reaction MoCpCl* → MoCl* + (Cp)* on Mo(110) | harmonic transition-state theory on r²SCAN+rVV10//rev-vdW-DF2 (remark: the same calculation in rev-vdW-DF2 missed its lab check on barriers) | log10 of the forward rate constant in s⁻¹ (200 °C): 7.5 | log10 of the forward rate constant in s⁻¹ (300 °C): 8.4 | log10 of the forward rate constant in s⁻¹ (400 °C): 9.1 | log10 of the backward rate constant in s⁻¹ (300 °C, per site at unit coverages): 11.3
elementary step Ir(CH2CHCH2)(CH2CHCH)* + * → Ir(CH2CHCH2)* + CH2CHCH* on Ir(111) | harmonic transition-state theory on optB88-vdW//rev-vdW-DF2 (remark: the same calculation in rev-vdW-DF2 missed its lab check on barriers) | log10 of the forward rate constant in s⁻¹ (200 °C): 8.5 | log10 of the forward rate constant in s⁻¹ (300 °C): 9.4 | log10 of the forward rate constant in s⁻¹ (400 °C): 10.0 | log10 of the backward rate constant in s⁻¹ (300 °C, per site at unit coverages): 9.5
the reaction Ru(Me-amd)2(CO)2* + O* → Ru(Me-amd)2(CO)* + CO2* on Ru(10-11), Me-amd: N,N'-dimethylacetamidinate | harmonic transition-state theory on rev-vdW-DF2 (remark: this method missed its lab check on barriers; only an estimate, as no saddle converged) | log10 of the forward rate constant in s⁻¹ (200 °C, per site at unit coverages): -5.1 | log10 of the forward rate constant in s⁻¹ (300 °C, per site at unit coverages): -2.0 | log10 of the forward rate constant in s⁻¹ (400 °C, per site at unit coverages): 0.3 | log10 of the backward rate constant in s⁻¹ (300 °C, per site at unit coverages): 2.0
the reaction CH3C(O)2CHC(CH3)O* → CH3C(CH)O* + CH3C(O)O* on Rh(111) | harmonic transition-state theory on optB88-vdW//rev-vdW-DF2 (remark: the same calculation in rev-vdW-DF2 missed its lab check on barriers) | log10 of the forward rate constant in s⁻¹ (200 °C): 11.5 | log10 of the forward rate constant in s⁻¹ (300 °C): 11.8 | log10 of the forward rate constant in s⁻¹ (400 °C): 12.0 | log10 of the backward rate constant in s⁻¹ (300 °C, per site at unit coverages): -2.5
TiHF3* + H* -> TiF3* + H2* step on the Al-terminated Al3Ti(110) slab | harmonic transition-state theory on RPBE//rev-vdW-DF2 (remark: the saddle is only one stage's, and another may be higher; DFT didn't follow the whole path) | log10 of the forward rate constant in s⁻¹ (200 °C, per site at unit coverages): 5.9 | log10 of the forward rate constant in s⁻¹ (300 °C, per site at unit coverages): 7.3 | log10 of the forward rate constant in s⁻¹ (400 °C, per site at unit coverages): 8.2 | log10 of the backward rate constant in s⁻¹ (300 °C, per site at unit coverages): 7.6
the reaction CH2NH* → CHNH* + H* on Ni/Si-terminated NiSi(010) (axes b < a < c) | harmonic transition-state theory on RPBE//rev-vdW-DF2 | log10 of the forward rate constant in s⁻¹ (200 °C): 3.4 | log10 of the forward rate constant in s⁻¹ (300 °C): 5.2 | log10 of the forward rate constant in s⁻¹ (400 °C): 6.4 | log10 of the backward rate constant in s⁻¹ (300 °C, per site at unit coverages): 7.0 | log10 of the reaction probability per collision from the gas (300 °C): 0.0
reaction Si2H6* → 2 SiH3* on Si-terminated tetragonal MoSi2(112) precovered with 16.9 Si per nm², 1.24 nm² cell | harmonic transition-state theory on rev-vdW-DF2 (remark: this method missed its lab check on clean surfaces' barriers; the surface itself rearranges; the layer rearranges into a lower form than its reference; the layer has a lower arrangement that the search missed; counts from the reactant's rearranged layer) | log10 of the forward rate constant in s⁻¹ (200 °C): 3.3 | log10 of the forward rate constant in s⁻¹ (300 °C): 4.7 | log10 of the forward rate constant in s⁻¹ (400 °C): 5.8 | log10 of the backward rate constant in s⁻¹ (300 °C, per site at unit coverages): -8.1
the reaction CH3NC(CH3)(O)O* → CH3C(O)O* + CH3N* on Cu(111) | harmonic transition-state theory on rev-vdW-DF2 (remark: this method missed its lab check on barriers) | log10 of the forward rate constant in s⁻¹ (200 °C): 9.3 | log10 of the forward rate constant in s⁻¹ (300 °C): 10.0 | log10 of the forward rate constant in s⁻¹ (400 °C): 10.5 | log10 of the backward rate constant in s⁻¹ (300 °C, per site at unit coverages): -3.0
reaction TiBr4* + Si* → TiBr3* + SiBr* on Si-terminated C49-TiSi2(021) (axes a < c < b) | harmonic transition-state theory on r²SCAN+rVV10//rev-vdW-DF2 (remark: the same calculation in rev-vdW-DF2 missed its lab check on barriers; the path may rise further; only an estimate, as no saddle converged) | log10 of the forward rate constant in s⁻¹ (200 °C, per site at unit coverages): 9.9 | log10 of the forward rate constant in s⁻¹ (300 °C, per site at unit coverages): 10.3 | log10 of the forward rate constant in s⁻¹ (400 °C, per site at unit coverages): 10.5
decomposition of chemisorbed or physisorbed HCHO to surface-bound HCO and H on Al/Sc-terminated Al3Sc(111) | harmonic transition-state theory on optB88-vdW//rev-vdW-DF2 (remark: the same calculation in rev-vdW-DF2 missed its lab check on barriers) | log10 of the forward rate constant in s⁻¹ (200 °C): 4.4 | log10 of the forward rate constant in s⁻¹ (300 °C): 5.9 | log10 of the forward rate constant in s⁻¹ (400 °C): 7.0 | log10 of the backward rate constant in s⁻¹ (300 °C, per site at unit coverages): 8.0 | log10 of the reaction probability per collision from the gas (300 °C): 0.0
surface reaction Ta(CH3CH(CH2)CH3)Cl4(ads) → Ta(CH3C(CH2)CH3)Cl4(ads) + H(ads) on Al-terminated Al3Ta(110) | harmonic transition-state theory on optB88-vdW//rev-vdW-DF2 (remark: the same calculation in rev-vdW-DF2 missed its lab check on barriers; the barrier may be too low, as DFT didn't follow the whole path) | log10 of the forward rate constant in s⁻¹ (200 °C): 5.8 | log10 of the forward rate constant in s⁻¹ (300 °C): 7.1 | log10 of the forward rate constant in s⁻¹ (400 °C): 7.9 | log10 of the backward rate constant in s⁻¹ (300 °C, per site at unit coverages): 9.7
SiH3I(a) → SiH2I(a) + H(a) on the Si-terminated (10-12) face of NbSi2 | harmonic transition-state theory on rev-vdW-DF2 (remark: this method missed its lab check on barriers; it probably has a faster way to split; the saddle is mainly another motion than the bond's breaking) | log10 of the forward rate constant in s⁻¹ (200 °C): 10.9 | log10 of the forward rate constant in s⁻¹ (300 °C): 11.1 | log10 of the forward rate constant in s⁻¹ (400 °C): 11.3 | log10 of the reaction probability per collision from the gas (300 °C): -0.5
CH2CCHC(a) → CHCCHC(a) + H(a) on the Al-terminated (001) face of θ-CuAl2 | harmonic transition-state theory on rev-vdW-DF2 (remark: this method missed its lab check on barriers; the surface itself rearranges) | log10 of the forward rate constant in s⁻¹ (200 °C): 0.5 | log10 of the forward rate constant in s⁻¹ (300 °C): 2.7 | log10 of the forward rate constant in s⁻¹ (400 °C): 4.3 | log10 of the backward rate constant in s⁻¹ (300 °C, per site at unit coverages): 8.8
surface reaction SiI2N(CH3)2_ads → N(CH3)2_ads + SiI2_ads on tetragonal WSi2(112), Si termination | harmonic transition-state theory on r²SCAN+rVV10//rev-vdW-DF2 (remark: the same calculation in rev-vdW-DF2 missed its lab check on barriers) | log10 of the forward rate constant in s⁻¹ (200 °C): 10.6 | log10 of the forward rate constant in s⁻¹ (300 °C): 11.1 | log10 of the forward rate constant in s⁻¹ (400 °C): 11.4
the reaction CH3NH* → CH3N* + H* on Co/Si-terminated CoSi(100) | harmonic transition-state theory on r²SCAN+rVV10//rev-vdW-DF2 (remark: the same calculation in rev-vdW-DF2 missed its lab check on barriers; the slab's lower magnetic state isn't used) | log10 of the forward rate constant in s⁻¹ (200 °C): -1.2 | log10 of the forward rate constant in s⁻¹ (300 °C): 1.3 | log10 of the forward rate constant in s⁻¹ (400 °C): 3.2 | log10 of the backward rate constant in s⁻¹ (300 °C, per site at unit coverages): 5.0
CH3CH(CH2)OH(ads) → CH3C(CH2)OH(ads) + H(ads) on the Co(0001) surface | harmonic transition-state theory on rev-vdW-DF2 (remark: this method missed its lab check on barriers) | log10 of the forward rate constant in s⁻¹ (200 °C): 11.9 | log10 of the forward rate constant in s⁻¹ (300 °C): 12.0 | log10 of the forward rate constant in s⁻¹ (400 °C): 12.1 | log10 of the backward rate constant in s⁻¹ (300 °C, per site at unit coverages): 7.3